Simulation summary

Compound	Functional	Remark	Result
NaNbO3/CaTi0.25Zr0.75O3 heterojunction, coherently strained to (001)-oriented CaTi0.25Zr0.75O3	a dielectric-dependent hybrid + SOC	-	hole barrier from the first layer into the second 0.470 eV; calculated first layer's gap 3.25 eV; calculated second layer's gap 4.99 eV
R-3m Sb2Te3 (0001)/I-42d AgGaTe2 (101) stack	r²SCAN+rVV10	-	work of separation 0.239 J/m²; shortest distance across 2.89 Å; interface dipole -0.221 eV
F-43m InAs (110)/I41/amd CaCrO4 (101) stack	r²SCAN+rVV10	-	work of separation 0.335 J/m²; shortest distance across 2.32 Å; interface dipole 1.18 eV
I4/mmm Sr4P2O(001) on I4/mmm Rb2CaH4(001)	r²SCAN+rVV10	-	work of separation 0.431 J/m²; shortest distance across 2.49 Å; interface dipole 1.25 eV
RuAl(110) on YOF(0001) (rhombohedral oxyfluoride structure)	r²SCAN+rVV10	-	spacing 2.23 Å
Im-3m Li (110)/Fm-3m ThSe (100) stack, coincidence cell 2	r²SCAN+rVV10	-	work of separation 0.857 J/m²; shortest distance across 2.58 Å; contact potential 0.538 eV
film of Fm-3m Pt (111) on P6/mmm Li3N (11-20), coincidence cell 3	r²SCAN+rVV10 with HSE06 band edges	this method failed a lab check: a barrier's change between two metals on one substrate	electron barrier 1.15 eV; hole barrier 0.853 eV
I4/mmm ZrH2 (101)/Fm-3m TiN (100) stack	r²SCAN+rVV10	-	work of separation 2.05 J/m²; shortest distance across 1.98 Å; contact potential 0.922 eV